Calculated properties

With r2SCAN meta-GGA, we obtain for Ca3CdO4 (Pm-3m) an atomic volume of 13.6 Å3/atom.
With r2SCAN meta-GGA, we obtain for La4AlS3 (No. 221) an atomic volume of 27.4 Å3/atom.